First-principles data

HSE06 predicts that the (110) surface plane of In3As2Sb (Cmc2_1, #36) (film 8.6 angstroms in thickness) has a calculated band gap of 1.60 eV. TM predicts that a substitutional Re impurity at the Pd site in pyrite-type PdSe2 (substituted fraction x = 1/8) has a density of states N(E) averaged over approximately EF ± 0.4 eV of 0.568 states/eV per atom.